Calculated properties

compound  space group  case  experiment  theory  result
AuPF₆  Fm3̄m, cubic  on the lattice of AuAsF6  -  HSE06  calculated smallest direct gap 3.468 eV
Ga₂S₂Te  I4₁md, tetragonal  +1% uniaxial strain along [100], other dimensions held  -  DSH  calculated smallest direct gap 3.566 eV
silver gallium sulfide  R3m, rhombohedral  on the lattice of AgAlS2  unstrained AgGaS2 (I-42d): band gap = 2.7 eV  LDA  calculated smallest direct gap 0.582 eV
Sc₃Ta₂N₅O₂  I4/mmm, tetragonal  -  -  HSE06  calculated smallest direct gap 1.161 eV
CaGa2Te4  P-42m  -  -  HSEsol  calculated smallest direct gap 1.314 eV; median energy of the optical transitions 4.995 eV
MgSnN₂O₈  C2/m, monoclinic  -  -  HSE06  calculated smallest direct gap 4.095 eV
Lu₂SSe₂  Immm, orthorhombic  -  -  r2SCAN0  calculated smallest direct gap 3.252 eV
RuIn3  P42/mnm  +1.5% biaxial strain in the (110) plane  -  HSE06  calculated smallest direct gap 0.990 eV; energy relative to the unstrained cell 4.970 meV/atom; mean in-plane stress, positive in tension 2.646 GPa
Sr₂SiGeH₁₂  R3̄m, rhombohedral  -  -  r²SCAN  calculated smallest direct gap 2.757 eV
CCl₃F₃Ge  C2/m, monoclinic  on the lattice of CCl3F3Si  -  B3PW91  calculated smallest direct gap 6.571 eV
NaInGeS₄  I4̄, tetragonal  -  -  B1WC  calculated smallest direct gap 3.636 eV
2H-silver aluminate  -  +1.2% biaxial strain in the (11-20) plane  -  HSE06  calculated smallest direct gap 3.934 eV; median energy of the optical transitions 6.752 eV; energy relative to the unstrained cell 3.881 meV/atom; mean in-plane stress, positive in tension 4.915 GPa
magnesium boron nitride  P4/mmm, tetragonal  -  -  PBEsol  calculated smallest direct gap 0.366 eV
RbK₄CuBi₂  R3̄m, rhombohedral  -  -  r²SCAN  calculated smallest direct gap 0.929 eV
SiSeS  Pm, monoclinic  -  -  HSE06+D3  calculated smallest direct gap 3.788 eV; energy relative to the Pbcm order with 33% unlike pairs 0.948 meV/atom
CsNa₂P  Fm3̄m, cubic  -  -  GW (G0W0 from PBE)  calculated smallest direct gap 1.782 eV